Simulation summary

PBE run on perovskite Ti3AlN, +3% uniaxial strain along [110] finished: lowest optical-branch frequency at the BZ center (negative for an imaginary mode) = 125.6 cm^-1
MACE-MPA-0 (machine-learned potential) run on TaWNi3Cu (R3m) finished: lowest optical-branch frequency at the BZ center (negative for an imaginary mode) = 50.81 cm^-1
PBEsol run on Pd3Al (Pm-3m), on the lattice of Ni3Al finished: lowest optical-branch frequency at the BZ center (negative for an imaginary mode) = 223.8 cm^-1
PBEsol run on ZnSiPAs (P3m1) finished: lowest optical-branch frequency at the BZ center (negative for an imaginary mode) = 65.08 cm^-1
PET-OMat-S (machine-learned potential) run on L10 AuCu, +1% biaxial strain in the (001) plane, other dimensions held finished: lowest optical-branch frequency at the BZ center (negative for an imaginary mode) = 141.3 cm^-1
PBE run on cubic perovskite CaZrO3 finished: lowest optical-branch frequency at the BZ center (negative for an imaginary mode) = -169.9 cm^-1, one-third of the trace of the high-frequency dielectric tensor = 4.624, isotropically averaged refractive index n(λ → ∞) = 2.150, birefringence (ne − no) = 0.000 [experiment: CaZrO3 (orthorhombic perovskite, Pnma): refractive index 2.05 (at 589 nm, least principal value)]
EAM (force field) run on Fe2Pt3Ni3 (Pmmm) finished: lowest optical-branch frequency at the BZ center (negative for an imaginary mode) = 90.63 cm^-1
PBEsol run on SnGe2S3 (Cm) (remark: doubtful: it relaxed to a cell whose proportions differ from the given one's by over 8%) finished: lowest optical-branch frequency at the BZ center (negative for an imaginary mode) = 42.51 cm^-1
PBEsol run on LiMgP (P4/nmm) finished: lowest optical-branch frequency at the BZ center (negative for an imaginary mode) = 160.9 cm^-1
PBEsol run on ordered In0.5Al0.5P0.5As0.5 (P3m1), +1% biaxial strain in the (0001) plane, other dimensions held finished: lowest optical-branch frequency at the BZ center (negative for an imaginary mode) = 59.76 cm^-1
PBEsol run on NiSi2 (Fm-3m), -2.25% uniaxial strain along [110] finished: lowest optical-branch frequency at the BZ center (negative for an imaginary mode) = 310.5 cm^-1
PET-OMAD-S (machine-learned potential) run on cubic SrTiO3 (Pm-3m), -1.6% uniaxial strain along [111] finished: lowest optical-branch frequency at the BZ center (negative for an imaginary mode) = -50.14 cm^-1
LDA run on Si2CO6 (C2) finished: lowest optical-branch frequency at the BZ center (negative for an imaginary mode) = 135.2 cm^-1, one-third of the trace of the high-frequency dielectric tensor = 2.806
GFN1-xTB (tight binding) run on WS3 (Pm-3m), +3% biaxial strain in the (001) plane finished: lowest optical-branch frequency at the BZ center (negative for an imaginary mode) = -130.3 cm^-1
MACE-MPA-0 (machine-learned potential) run on Hg6S3Se2Te (P3m1) finished: lowest optical-branch frequency at the BZ center (negative for an imaginary mode) = 15.19 cm^-1
CHGNet 0.3.0 (machine-learned potential) run on TiWO5 (Pmma) finished: lowest optical-branch frequency at the BZ center (negative for an imaginary mode) = -383.5 cm^-1
PET-OMat-S (machine-learned potential) run on LaCoPtSi2 (I-4m2) finished: lowest optical-branch frequency at the BZ center (negative for an imaginary mode) = 113.3 cm^-1
LDA run on anatase-type SnO2 (I41/amd) finished: lowest optical-branch frequency at the BZ center (negative for an imaginary mode) = 148.3 cm^-1
PET-MAD-S 1.6 (machine-learned potential) run on NbW2Mo3 (C2/m) finished: lowest optical-branch frequency at the BZ center (negative for an imaginary mode) = 116.8 cm^-1
LDA run on In3PAs2 (Imm2) finished: lowest optical-branch frequency at the BZ center (negative for an imaginary mode) = 52.47 cm^-1
PBEsol+D3(BJ)-ATM run on calcite-type CdCO3, -3.6% biaxial strain in the (10-10) plane finished: lowest optical-branch frequency at the BZ center (negative for an imaginary mode) = 67.76 cm^-1, one-third of the trace of the high-frequency dielectric tensor = 3.469, isotropically averaged refractive index n(λ → ∞) = 1.862 [experiment: unstrained CdCO3 (otavite, calcite type, R-3c): refractive index 1.612 (at 589 nm, along c)]
PBEsol run on LaB6 (Pm-3m), at 8 GPa finished: lowest optical-branch frequency at the BZ center (negative for an imaginary mode) = 203.9 cm^-1
PBE run on LiZnPS4 (I-4) finished: lowest optical-branch frequency at the BZ center (negative for an imaginary mode) = 81.59 cm^-1, one-third of the trace of the high-frequency dielectric tensor = 4.804, isotropically averaged refractive index n(λ → ∞) = 2.192, birefringence (ne − no) = 0.035
r2SCAN run on YInN2 (P4/mmm) finished: lowest optical-branch frequency at the BZ center (negative for an imaginary mode) = 119.3 cm^-1
MACE-MPA-0 (machine-learned potential) run on ordered K0.5Li0.5Ti2O4 (F-43m) finished: lowest optical-branch frequency at the BZ center (negative for an imaginary mode) = 115.7 cm^-1
PET-OMat-S (machine-learned potential) run on ordered Hg0.5Zn0.5S0.875Se0.125 (P3m1) finished: lowest optical-branch frequency at the BZ center (negative for an imaginary mode) = 19.39 cm^-1
SevenNet-0 (machine-learned potential) run on LuGa3O6 (Cm) finished: lowest optical-branch frequency at the BZ center (negative for an imaginary mode) = 68.17 cm^-1
PET-OMat-S (machine-learned potential) run on FeNi7 (C2/m) finished: lowest optical-branch frequency at the BZ center (negative for an imaginary mode) = 142.7 cm^-1
MEAM (force field) run on Fe3Ni5 (Pmm2) finished: lowest optical-branch frequency at the BZ center (negative for an imaginary mode) = 138.3 cm^-1
PET-OMAD-S (machine-learned potential) run on ordered Zr0.5Hf0.5Si (Pmmn) finished: lowest optical-branch frequency at the BZ center (negative for an imaginary mode) = -114.3 cm^-1
PBEsol run on WSSe, sheet, +1% uniaxial strain in its plane, at right angles to a shortest lattice vector finished: lowest optical-branch frequency at the BZ center (negative for an imaginary mode) = 111.2 cm^-1
MACE-MPA-0 (machine-learned potential) run on Co3NiTe4 (P2/m) finished: lowest optical-branch frequency at the BZ center (negative for an imaginary mode) = 60.07 cm^-1